mBEEF gives ZrSn3Se8 in P-1 a calculated energy of the lowest unoccupied state relative to the highest occupied state of 0.159 eV.
r2SCAN predicts that C substituting for Al in Al6Ge5 in R-3c (2.78% C) has a calculated energy of the lowest unoccupied state relative to the highest occupied state of 0.000 eV.
HISS gives SrAuBiSe₃ in P2₁/m, #11 a calculated energy of the lowest unoccupied state relative to the highest occupied state of 0.000 eV.
SG4 predicts that Al substituting for In (site 2 of 2) in In3GaAs2Sb2 in C2 (1 in 12) has a calculated energy of the lowest unoccupied state relative to the highest occupied state of 0.000 eV.